According to r²SCAN+rVV10, the etch step (*O)3SiF + H2S(g) → (*O)2SiF(SH) + *OH (H2S breaking the Si-O back bond) on hydroxylated α-cristobalite SiO$_{2}$(101) (4.9 OH/nm², single silanols) (supercell cross-section 1.63 nm²) has a change in zero-point energy from the adsorbed reactant to the transition state of -0.03 eV, a zero-point energy difference, transition state minus isolated reactants of 0.03 eV, a ΔZPE_ads (before reaction) of 0.06 eV and a zero-point term in the energy of reaction, referenced to the separated reactants of 0.13 eV.